Simulation summary

WPd2Ag (P4/mmm, no. 123) by DFT-HSE06 => DOS within ~0.2 eV of E_F 0.347 states/eV per atom, ⟨v_F⟩ 7.116 10⁵ m/s, G_Hill 73.88 GPa, Hill-averaged Young's modulus 194.5 GPa, C11 338.9 GPa, C12 85.27 GPa